DFT (PBEsol) gives Sc diffusion in bulk hcp Ru (remark: the same calculation in r2SCAN missed its lab check) an E_m of the substitutional Sc–Ru vacancy pair of 2.40 eV.

r2SCAN+rVV10 predicts that a neutral C atom on P's site in clean InP(111)A-(2×2) surface (A = 1.80 nm² per surface cell) (remark: a carrier lies partly on the slab's underside) has a Bader charge of the C atom (in the second atomic layer (a threefold site)) of -1.12 e, a Bader atomic charge of C in the fourth atomic layer from the surface of -1.37 e and a net atomic charge of C from Bader analysis, sixth layer of -1.38 e.

LAK on r2SCAN geometries gives a Ga atom (bonded to 4 O; 3.53 Å from the defect) at an O vacancy with two H 4.0 and 5.8 Å away (charge +2; as one H on metal and a hydroxyl; the missing O was bonded to 3 Ga; the metals nearest to the vacant site are Ga at 2.1 Å, Ga at 2.2 Å, Ga at 2.6 Å, Ga at 2.8 Å and Ga at 3.0 Å) in a-In-Ga-O (cation ratio In:Ga = 1:5) (remark: such values missed their lab check; a learned potential made the glass; includes a lasting rearrangement of the glass; the sign means little, as η is near 1) a ⁷¹Ga C_Q of 20.1 MHz.

DFT (r2SCAN) gives Rh at the Ti position (Rh_Ti) in cubic strontium titanate (No. 221) (remark: the spin is unsure) a N_unpaired (q = +2) of 3, a N_unpaired (q = +1) of 2, a N_unpaired (q = 0) of 1, a N_unpaired (q = -1) of 0.0, a Rh site-projected magnetic moment inside the PAW augmentation sphere, defect charge +2 of 1.42 μB and a Rh site-projected magnetic moment inside the PAW augmentation sphere, defect charge +1 of 1.12 μB.

r2SCAN+rVV10//rev-vdW-DF2 gives reaction of adsorbed Mo(acac)2 with adsorbed O to Mo(acac)* + CH3C(O)2CHC(CH3)O* on Mo(111) (acac: acetylacetonate) (remark: this method puts whole depositions too far uphill) a Δ_rE for separately adsorbed species of 0.49 eV.

DFT (r2SCAN) gives Re at the Ga position (Re_Ga) in zinc-blende gallium phosphide (No. 216) (ground-state configuration in each charge state) (remark: not checked against measurements) an E(0/-1) - E_VBM of 1.59 eV, a dε(0/-1)/dP, referenced to the VBM of -2 meV/GPa and a pressure coefficient of the energy separation from the (0/-1) level up to the CBM of -18 meV/GPa.

hybrid DFT (HSE06) predicts that La on Hf's site in monoclinic HfO2 (P21/c) (charge +2, spin 3/2, about C1 symmetry, nucleus: Hf with 7 O at 2.00 to 2.31 Å, 7.45 Å from the atom with the most spin) (remark: a lower, rearranged state exists; the isotropic part lacks core polarization) has a principal component of A(¹⁷⁷Hf) with the smallest absolute value of -7.21 MHz, a ¹⁷⁷Hf A-tensor eigenvalue of intermediate magnitude of -8.03 MHz and a ¹⁷⁷Hf principal hyperfine coupling constant (largest in magnitude) of -8.76 MHz.

r2SCAN on HSE06 geometries predicts that the Be-Ge pair (Be_Si–Ge_Si) in 4H-silicon carbide (4H, charge state -1, S = 1/2, hh configuration on the Si sublattice, approx. C1 symmetry) has a combined contribution of all beryllium atoms to the net spin magnetisation of 0.05 electrons, a combined contribution of all carbon atoms to the net spin magnetisation of 0.92 electrons, a combined contribution of all germanium atoms to the net spin magnetisation of 0.01 electrons and a combined contribution of all silicon atoms to the net spin magnetisation of 0.03 electrons.

r2SCAN-D4/SMD//B3LYP-D4 gives the aqueous cleavage of the Si-Ge bond of Si(GeH3)(OH)2-GeH3 (a cluster model of SiGe) by water (3 further explicit waters, in pure water, associative path) (remark: this method missed its lab check; ωB97M-V's barriers for Ge and SiGe are far above those from measured etch rates) a base-10 logarithm of the per-bond Eyring rate (s⁻¹) in neat water at 25 °C of 2.1.

harmonic transition-state theory on RPBE//rev-vdW-DF2 predicts that the reaction TiCpCl3* → TiCpCl2* + Cl* on Si/Ti-terminated C54-TiSi2(131) (axes a < b < c) (remark: the barrier may be too low, as DFT didn't follow the whole path; it probably has a faster way to split) has a log10 of the forward rate constant in s⁻¹ at 200 °C of 12.1, a log10 of the forward rate constant in s⁻¹ at 300 °C of 12.1, a log10 of the forward rate constant in s⁻¹ at 400 °C of 12.1, a log10 of the site-normalized backward rate constant in s⁻¹ at unit coverages, 300 °C of -3.4 and a log10 of the reactive uptake coefficient per gas-surface collision at T = 300 °C of 0.0.

HSE06 on r2SCAN geometries predicts that an O atom (neighbours Zn at 1.95 Å (which has 3 O), Zn at 1.99 Å (4 O), Ga at 2.06 Å (5 O), Zn at 2.11 Å (5 O); 2.63 Å from the defect) at an O vacancy (charge +2; the missing O was bonded to 4 Zn; nearest metals Zn at 2.2 Å, Zn at 2.6 Å, Zn at 2.8 Å, Ga at 3.1 Å and Zn at 3.3 Å) in amorphous Ga-Zn oxide (Ga:Zn = 1:2) (remark: such values missed their lab check; a learned potential made the glass; includes a lasting rearrangement of the glass; the sign means little, as η is near 1) has a nuclear quadrupole coupling constant C_Q of ¹⁷O of 2.42 MHz and an electric-field-gradient (EFG) asymmetry η of 0.94.

PBEsol on HSE06 geometries gives Mg on Al's site next to Zr on Al's site in wurtzite AlN (P63mc) (charge +1, spin 1/2, about Cs symmetry) a combined contribution of all aluminum atoms to the net spin magnetisation of 0.01 electrons, a combined contribution of all magnesium atoms to the net spin magnetisation of 0.02 electrons, a combined contribution of all nitrogen atoms to the net spin magnetisation of 0.96 electrons and a combined contribution of all zirconium atoms to the net spin magnetisation of 0.00 electrons.

r2SCAN on HSE06 geometries gives the F-Nb pair (F_O–Nb_Zr) in monoclinic zirconia (No. 14) (charge +1, spin 1/2, on the O site with 3 Zr at a mean 2.09 Å, about C1 symmetry, nucleus: Nb with 6 O at 1.99 to 2.22 Å and 1 F at 2.23 Å, part of the defect and with the most spin) a spin-up minus spin-down electron count in the atom's Voronoi cell of 0.763 electrons.

rev-vdW-DF2 predicts that the reaction AlH(CH3)2* → AlH(CH3)* + CH3* on Al/Rh-terminated RhAl(110) precovered with 15.8 Rh per nm² (1.01 nm² cell) (remark: this method puts whole depositions too far uphill; a bond is so stretched that an adsorbate may be little more than its pieces; a pose with a barely broken bond is lower; an adsorbed state may be short-lived; it may split as it lands) has a Δ_rE for separately adsorbed species of -0.45 eV.

DFT (r2SCAN) gives rhodium (Rh) (No. 225) (stretched along [211], otherwise unconstrained) (remark: run without spin, though a magnetic state lies lower at the highest stress; past the first instability in r2SCAN) a minimum acoustic wave modulus ρv_min² (10% strain in tension) of 27.8 GPa and a minimum acoustic wave modulus ρv_min² (12.5% strain in tension) of 1.9 GPa.

ωB97M-V//r2SCAN+rVV10 with a CCSD(T) cluster correction gives the reaction O-SbI2* + H2O → O-SbI(OH)* + HI (co-reactant's ligand exchange; following O-H* + SbI3 → O-SbI2* + HI; the grafted Sb is bonded to one O of the surface) on α-cristobalite SiO2(101) with 4.9 single Si-OH groups per nm² (A = 1.63 nm² per surface cell) (remark: not checked against measurements) an energy of adsorption before reaction, with negative values for bound states of -0.67 eV, a reaction energy ΔE, separated reactants → separated products of 0.61 eV, a reaction energy from separated reactants to adsorbed products, before desorption of 0.37 eV and a desorption energy E_des (gaseous product) of 0.24 eV.

HISS gives an O vacancy with 2 La in place of Hf and Zr beside it near the interface of orthorhombic Hf0.5Zr0.5O2(100) on amorphous Al2O3 (0.0 angstroms inside the Al2O3 (amorphous) from interface 1) (remark: one site in one model; a lower structure may be missing; a hybrid's energy for a metal is a doubtful reference; not checked against measurements) a passivation reaction energy (negative if exothermic) exchanging atoms with double hcp La, hcp Hf and hcp Zr (Fermi level at mid-gap of orthorhombic Hf0.5Zr0.5O2) of 2.93 eV.

rev-vdW-DF2 gives the surface reaction cyclo[CH(O)CHCHCH2CHCH](ads) → cyclo[CH(O)CHCHCHCHCH](ads) + H(ads) on Ir(100) (remark: not checked against measurements) a Δ_rE for separately adsorbed species of -0.34 eV.

rev-vdW-DF2 gives TiF4 on Al-terminated Al3Ti(110) with 7.1 preadsorbed CH3 per nm² (in-plane cell area 1.4 nm²) (remark: this method missed its lab check on clean surfaces; the surface itself rearranges; the layer rearranges into a lower form than its reference; an adsorbed state may be short-lived; the layer has a lower arrangement that the search missed; the search may have missed a lower arrangement of the layer; the layer is metastable) an E_ads (negative if bound) of -1.38 eV and a weakening of adsorption relative to the clean surface (positive if weaker) of 0.96 eV.

RPBE//rev-vdW-DF2 predicts that MoH2Cp2 adsorbed on Si-terminated tetragonal MoSi2(112) precovered with 4.8 CH3 per nm² (in-plane cell area 1.65 nm²) (remark: the same calculation in rev-vdW-DF2 missed its lab check on clean surfaces) has an E_ads (negative if bound) of 0.29 eV.

r2SCAN+rVV10 gives EtOH adsorbate on bare IrO2(110) (molecularly adsorbed at 0.83 per nm²) (remark: the thin slab distorts; at best metastable, as a reacted form is lower in r2SCAN+rVV10) a min. d(O–Ir), adsorbate O to surface Ir of 2.08 Å, a min. d(H–Ir), adsorbate H to surface Ir of 1.86 Å, a minimum H···O distance of the O–H···O hydrogen bonds donated by the adsorbate of 1.65 Å, a largest adsorption-induced change in O-H bond length of 0.062 Å, a largest adsorption-induced change in C-H bond length of 0.058 Å and a largest adsorption-induced change in C-O bond length of 0.023 Å.

HSE06 on r2SCAN geometries gives an O atom (bonded to 1 In, 2 Ga and 1 Zn at 1.88 to 2.32 Å) in amorphous In-Ga-Zn oxide (In:Ga:Zn = 2:3:1) (defect-free, quenched sample 8) (remark: such values missed their lab check; a learned potential made the glass) a nuclear quadrupole coupling constant C_Q of ¹⁷O of 2.41 MHz.

hybrid DFT (HSE06) predicts that Ni on Hf's site in HfSiO4 (I41/amd) (charge -1, spin 3/2, about Cs symmetry, nucleus: O with 1 Si at 1.62 Å, 1 Hf at 2.10 Å and 1 Ni at 2.13 Å, 2.13 Å from the atom with the most spin, mean of 2 alike) has a p-orbital spin population in the atom's PAW sphere of 0.141 electrons.

transition-state theory on RPBE gives an isolated Ta adatom on Al(111) under 3% biaxial tensile strain (remark: not checked against measurements; the prefactor is assumed, and may be tenfold off; only a scale, as the barrier is under 3 kT) an adatom-surface atom exchange rate per path at 250 °C of 1.2e+12 s⁻¹ and an adatom-surface atom exchange rate per path at 400 °C of 2.5e+12 s⁻¹.

DD-PBE0 on HSE06 geometries gives the Ga-Li pair (Ga_Zn–Li_Zn) in IGZO (InGaZnO4) (No. 10) (Ga and Zn ordered in rows, charge +1, spin 1/2, about C1 symmetry, nucleus: Zn with 4 O at 1.96 to 2.04 Å, 2.04 Å from the atom with the most spin) (remark: the isotropic part lacks core polarization) an isotropic part of the zinc-67 hyperfine coupling of -13.5 MHz and a Zn-67 anisotropic HFCC A_dip (A∥ = A_iso + 2A_dip) of -0.72 MHz.

r2SCAN with a full core hole predicts that an O atom (of a hydroxyl; neighbours Ga at 1.98 Å (which has 5 O), Zn at 1.98 Å (4 O), Zn at 2.00 Å (4 O); H at 1.019 Å; 1.02 Å from the defect) at interstitial H (charge +1; as a hydroxyl; nearest metals Zn at 2.3 Å, Ga at 2.3 Å, Zn at 2.4 Å, Ga at 2.6 Å and Ga at 2.6 Å) in a-Ga-Zn-O (cation ratio Ga:Zn = 1:1) (1 eV broadening applied, energy calibrant: measured ZnO peak) (remark: such values missed their lab check; a learned potential made the glass) has an O K-edge onset energy (σ = 0.25 Mb) of 534.03 eV, an O K-edge absorption centroid position in the 528–548 eV window of 540.03 eV and an O K-edge absorption peak energy (single peak) of 538.7 eV.

r2SCAN+rVV10 gives the etch step (*Ge)2GeF2 + HF(g) + H2O(g) → (*Ge)GeF3 + *GeH + H2O(g) (HF breaking the Ge-Ge back bond, with H2O as the proton's relay; once the site has reacted with 1 HF) on Ge(111), with one H on each top Ge atom (1.25 nm² cell) a r(Ge–F) (newly formed bond, product) of 1.74 Å and a r(Ge–H) (newly formed bond, product) of 1.52 Å.

HSE06 ΔSCF on r2SCAN geometries predicts that the nearest metal to an H on metal at interstitial H (charge -1) in amorphous In-Ga-Zn oxide (In:Ga:Zn = 5:1:3) (remark: not checked against measurements; a learned potential made the glass; without the cell's charged background, about 0.2 eV higher per unit of positive charge; some sites include a lasting rearrangement of the glass; most sites probably have a lower form) has an In 3d binding energy minus its mean value in the defect-free film (averaged over 13 In sites) of -0.24 eV, an In 3d binding energy minus its mean value in the defect-free film (minimum over 13 In sites) of -0.53 eV, a shift in In 3d core-electron binding energy (ΔCEBE) from the In average of the film without defects, maximum of 13 indium sites of 0.08 eV, a site-averaged indium 3d core-electron binding energy shift (ΔCEBE) for the 3 sites bonded to 4 oxygen and 1 hydrogen atoms, relative to the indium mean in the defect-free film of -0.31 eV, a site-averaged indium 3d core-electron binding energy shift (ΔCEBE) for the 8 sites bonded to 5 oxygen and 1 hydrogen atoms, relative to the indium mean in the defect-free film of -0.19 eV and a Zn 2p binding energy minus its mean value in the defect-free film (averaged over 11 Zn sites) of -0.07 eV.

LDA on r2SCAN+rVV10 geometries predicts that a vacuum-separated HfO2 (-111) slab containing 6 cation layers and constructed from the monoclinic structure (space group P21/c) (2 × 1 lateral supercell, no passivation, Y_Hf ×2 and V_O ×1 per 87 Å² cell, dopants in the mid-slab layers) (remark: not checked against measurements) has an energy to dissolve bixbyite Y2O3 in the host and precipitate monoclinic HfO2 of 0.744 eV per Y and an absolute value of the change in the vacuum potential jump on dopant incorporation of 0.19 eV.

rev-vdW-DF2 predicts that the dissociation of adsorbed CH3NC(CH3)NCH into adsorbed CH2NC(CH3)NCH and H on the Al/Ru-terminated RuAl(110) surface (remark: not checked against measurements) has a Δ_rE for separately adsorbed species of -0.03 eV.

DFT (PBEsol) gives anatase TiO2 with 1 Y for Ti and 1 Sb for Ti in 16 formula units (lowest arrangement found, stress-free, space group C2, the ideal anatase cell's axes a ≤ b) (remark: not checked against measurements) an a of 3.805 Å, a b-axis lattice constant of 3.805 Å, a c of 9.750 Å, a V per formula unit of 35.29 Å3 and a max. cell-angle deviation from 90° of 0.1 deg.

DFT (r2SCAN) predicts that Pt at the Al position (Pt_Al) in InAl7N8 (indium aluminum nitride) (No. 8) (ordered compound, not a random alloy, Wyckoff site 2a, 4 × N at d_avg = 1.91 Å) has a Q_Bader(Pt), q = +2 of 1.00 e, a Q_Bader(Pt), q = +1 of 0.82 e, a Q_Bader(Pt), q = 0 of 0.63 e, a Q_Bader(Pt), q = -2 of -0.12 e and a Q_Bader(Pt), q = -3 of -0.56 e.